Calculated properties

Task: estimate the DFT-r2SCAN result for an Ag substitutional on In (next to 4 Au and 2 Ni) in NiAu5In4 [P-1, no. 2] (1 in every 12 substituted).
Answer: density of states within about 0.4 eV of the Fermi level 0.371 states/eV per atom

Task: estimate the PET-OMat-S (machine-learned potential) result for NaCa3Bi2H [Immm].
Answer: formation energy -0.73 eV per atom